{"compound": "manganese aluminum germanide (MnAlGe)", "space_group": "Pnma", "method": "r2SCAN", "softest optical mode frequency at q = 0 (negative if unstable) [1/cm]": 125.7}
{"compound": "Mg2IrCuN2", "space_group": "Pmmm", "method": "PBEsol", "softest optical mode frequency at q = 0 (negative if unstable) [1/cm]": -90.00}
{"compound": "CuIrMoW", "space_group": "Pmmm", "method": "SevenNet-l3i5 (machine-learned potential)", "softest optical mode frequency at q = 0 (negative if unstable) [1/cm]": 80.98}
{"compound": "Ge₄PbSi₃", "space_group": "R3m", "system": "-1.5% biaxial strain in the (0001) plane", "method": "PBEsol", "softest optical mode frequency at q = 0 (negative if unstable) [1/cm]": 28.92}